When Y4InN5 in P3m1, #156 is calculated with r2SCAN meta-GGA, the net moment is 0.0 μB per atom. We ran r2SCAN meta-GGA on Ni4Pt3 in R3, #146 and found that its net moment is 0.6 μB per atom. We ran DFT (PBEsol) on Fe3Zn3C in Pbcm, #57 and found that its net moment is 0.6 μB per atom. When TiCu3Au2 in Cmce is calculated with r2SCAN meta-GGA, the net moment is 0.0 μB per atom. We ran r2SCAN+rVV10 on SiO2 in C2/m, #12 and found that its net moment is 0.0 μB per atom. When FeZrO4 in I4_1/a, #88 is calculated with r2SCAN+U, the net moment is 0.0 μB per atom. When Cs2CdSe3 in Cc, #9 is calculated with r2SCAN+rVV10, the net moment is 0.0 μB per atom. When Ti15MnC10 in R3m, #160 is calculated with r2SCAN meta-GGA, the net moment is 0.0 μB per atom. We ran HSE06+D3 on AuRuF7 in P2_1/c, #14 and found that its net moment is 0.0 μB per atom. We ran r2SCAN+rVV10 on WSbO5 in Cc, #9 and found that its net moment is 0.0 μB per atom. When NaMnFeO5 in Cmc21 is calculated with r2SCAN meta-GGA, the net moment is 0.0 μB per atom. When ThZrSe2S2 in P21/m is calculated with r2SCAN+rVV10, the net moment is 0.0 μB per atom.